Computed values

Crystal  Symmetry  Functional  Calculated band gap E_g [eV]
Li2BeF4  R-3  AM05  7.85